| Formula | Case | Functional | Remark | Result |
|---|---|---|---|---|
| InGaZnO$_{4}$ (amorphous, low density, 4.75 g/cm³) | O atom (bonded to 2 In and 1 Ga; 2.79 Å from the defect) at interstitial H (charge +1; as a hydroxyl; nearest metals Ga at 2.4 Å, Ga at 2.6 Å, Zn at 2.7 Å, Zn at 2.9 Å and In at 3.2 Å) | r2SCAN | such values missed their lab check; a learned potential made the glass | quadrupole coupling C_Q of ¹⁷O 5.10 MHz; field-gradient asymmetry η 0.40 |
| amorphous In2O3 | O atom (bonded to 3 In at 2.09 to 2.13 Å), defect-free, quenched sample 2 | HSE06 on r2SCAN geometries | such values missed their lab check; a learned potential made the glass | quadrupole coupling C_Q of ¹⁷O 4.92 MHz |
| a-InGaO (In:Ga = 1:5) | O atom (bonded to 3 Ga; 3.00 Å from the defect) at interstitial H (charge +1; as a hydroxyl; nearest metals Ga at 2.4 Å, Ga at 2.5 Å, In at 2.7 Å, Ga at 2.8 Å and Ga at 3.0 Å) | r2SCAN | such values missed their lab check; a learned potential made the glass | quadrupole coupling C_Q of ¹⁷O 5.37 MHz; field-gradient asymmetry η 0.36 |
| non-crystalline In–Ga–Zn oxide with [In]:[Ga]:[Zn] = 1:1:2 | O atom (bonded to 2 In and 1 Ga at 1.92 to 2.17 Å), quenched, defect-free, sample ID 2 | r2SCAN with semicore states | such values missed their lab check; a learned potential made the glass; the sign means little, as η is near 1 | quadrupole coupling C_Q of ¹⁷O 3.56 MHz |
| non-crystalline In–Ga–Zn oxide with [In]:[Ga]:[Zn] = 2:1:3 | O atom (bonded to 1 In, 1 Ga and 1 Zn; 3.83 Å from the defect) at interstitial H (charge -1; as a hydroxyl; nearest metals Zn at 2.4 Å, Zn at 2.6 Å, In at 2.7 Å, In at 2.7 Å and Zn at 2.8 Å) | r2SCAN | such values missed their lab check; a learned potential made the glass; it may ionize in a larger cell; metals trap two of the electrons, and in HSE06 such forms are almost never as stable as charge +1; includes a lasting rearrangement of the glass | quadrupole coupling C_Q of ¹⁷O 4.47 MHz; field-gradient asymmetry η 0.86 |
| non-crystalline In–Ga–Zn oxide with [In]:[Ga]:[Zn] = 4:2:3 | O atom (bonded to 2 In and 1 Ga; 2.85 Å from the defect) at an O vacancy holding one H (charge +1; as H on metal; the missing O was bonded to 3 In and 1 Zn; nearest metals In at 2.1 Å, In at 2.3 Å, Zn at 2.4 Å, In at 2.7 Å and Zn at 3.1 Å) | LAK on r2SCAN geometries | such values missed their lab check; a learned potential made the glass | quadrupole coupling C_Q of ¹⁷O 3.80 MHz |
| amorphous Ga$_{2}$O$_{3}$ (a-Ga$_{2}$O$_{3}$) | O atom (bonded to 4 Ga; 2.97 Å from the defect) at an O vacancy (charge +2; the missing O was bonded to 3 Ga; nearest metals Ga at 2.3 Å, Ga at 2.4 Å, Ga at 2.7 Å, Ga at 3.0 Å and Ga at 3.3 Å) | r2SCAN | such values missed their lab check; a learned potential made the glass; the sign means little, as η is near 1 | quadrupole coupling C_Q of ¹⁷O 3.80 MHz; field-gradient asymmetry η 0.90 |
| a-InGaO (In:Ga = 3:1) | O atom (bonded to 2 In and 1 Ga; 2.69 Å from the defect) at an O vacancy (charge +2; the missing O was bonded to 3 In and 1 Ga; nearest metals In at 2.4 Å, In at 2.4 Å, In at 2.7 Å, Ga at 3.0 Å and Ga at 3.5 Å) | r2SCAN | such values missed their lab check; a learned potential made the glass; includes a lasting rearrangement of the glass | quadrupole coupling C_Q of ¹⁷O 5.45 MHz; field-gradient asymmetry η 0.88 |
| non-crystalline In–Ga–Zn oxide with [In]:[Ga]:[Zn] = 1:2:1 | O atom (bonded to 1 In and 2 Ga; 3.93 Å from the defect) at interstitial H (charge -1; as a hydroxyl; nearest metals Zn at 2.5 Å, Zn at 2.5 Å, Zn at 2.5 Å, Ga at 3.2 Å and Ga at 3.2 Å) | HSE06 on r2SCAN geometries | such values missed their lab check; a learned potential made the glass; metals trap two of the electrons, and in HSE06 such forms are almost never as stable as charge +1; includes a lasting rearrangement of the glass | quadrupole coupling C_Q of ¹⁷O 5.79 MHz |
| non-crystalline In–Ga–Zn oxide with [In]:[Ga]:[Zn] = 5:1:6 | O atom (bonded to 2 In and 2 Zn; 3.92 Å from the defect) at interstitial H (charge -1; as H on metal; nearest metals Zn at 1.7 Å, Zn at 1.7 Å, Zn at 1.8 Å, In at 2.9 Å and Zn at 3.3 Å) | HSE06 on r2SCAN geometries | such values missed their lab check; a learned potential made the glass; usually not the lowest form at this charge; includes a lasting rearrangement of the glass | quadrupole coupling C_Q of ¹⁷O -2.77 MHz |
| non-crystalline In–Ga–Zn oxide with [In]:[Ga]:[Zn] = 5:1:3 | O atom (bonded to 4 In at 2.14 to 2.47 Å), quenched, defect-free, sample ID 4 | r2SCAN with semicore states | such values missed their lab check; a learned potential made the glass | quadrupole coupling C_Q of ¹⁷O -3.47 MHz |
| non-crystalline In–Ga–Zn oxide with [In]:[Ga]:[Zn] = 1:1:4 | O atom (bonded to 1 Ga and 3 Zn at 1.85 to 2.07 Å), quenched, defect-free, sample ID 1 | HSE06 on r2SCAN geometries | such values missed their lab check; a learned potential made the glass | quadrupole coupling C_Q of ¹⁷O -2.54 MHz |
| a-InZnO (In:Zn = 1:1) | O atom (bonded to 3 In and 1 Zn at 2.06 to 2.36 Å), quenched, defect-free, sample ID 2 | LAK on r2SCAN geometries | such values missed their lab check; a learned potential made the glass | quadrupole coupling C_Q of ¹⁷O 1.71 MHz |
| non-crystalline In–Ga–Zn oxide with [In]:[Ga]:[Zn] = 1:3:6 | O atom (bonded to 2 Ga and 1 Zn; 3.81 Å from the defect) at an O vacancy holding one H (charge -1; as H on metal; the missing O was bonded to 2 Ga and 2 Zn; nearest metals Ga at 1.3 Å, Zn at 1.8 Å, Zn at 2.0 Å, Zn at 3.1 Å and Ga at 3.6 Å) | r2SCAN | such values missed their lab check; a learned potential made the glass; metals trap two of the electrons, and in HSE06 such forms are almost never as stable as charge +1; includes a lasting rearrangement of the glass | quadrupole coupling C_Q of ¹⁷O 4.37 MHz; field-gradient asymmetry η 0.84 |
| amorphous In-Ga oxide (In:Ga = 1:2) | O atom (bonded to 3 In and 1 Ga at 1.83 to 2.29 Å), defect-free, quenched sample 2 | LAK on r2SCAN geometries | such values missed their lab check; a learned potential made the glass | quadrupole coupling C_Q of ¹⁷O -2.24 MHz |
| non-crystalline In–Ga–Zn oxide with [In]:[Ga]:[Zn] = 1:3:2 | O atom (bonded to 1 Ga and 3 Zn at 1.88 to 2.10 Å), quenched, defect-free, sample ID 5 | HSE06 on r2SCAN geometries | such values missed their lab check; a learned potential made the glass | quadrupole coupling C_Q of ¹⁷O 2.86 MHz |
| non-crystalline In–Ga–Zn oxide with [In]:[Ga]:[Zn] = 2:1:1 | O atom (bonded to 1 In, 1 Ga and 1 Zn at 1.79 to 2.10 Å), quenched, defect-free, sample ID 7 | HSE06 on r2SCAN geometries | such values missed their lab check; a learned potential made the glass | quadrupole coupling C_Q of ¹⁷O 5.51 MHz |
| amorphous In-Zn oxide (In:Zn = 1:2) | O atom (bonded to 1 In and 3 Zn at 1.94 to 2.14 Å) (the higher in coupling of 2 such), defect-free, quenched sample 2 | LAK on r2SCAN geometries | such values missed their lab check; a learned potential made the glass | quadrupole coupling C_Q of ¹⁷O 3.04 MHz |
| non-crystalline In–Ga–Zn oxide with [In]:[Ga]:[Zn] = 1:4:1 | O atom (bonded to 1 In and 2 Ga; 3.13 Å from the defect) at an O vacancy holding two H (charge +2; as one H on metal and a hydroxyl; the missing O was bonded to 3 Ga; nearest metals Ga at 1.8 Å, Ga at 2.4 Å, Ga at 2.8 Å, Ga at 2.9 Å and Ga at 3.1 Å) | HSE06 on r2SCAN geometries | such values missed their lab check; a learned potential made the glass | quadrupole coupling C_Q of ¹⁷O 5.34 MHz |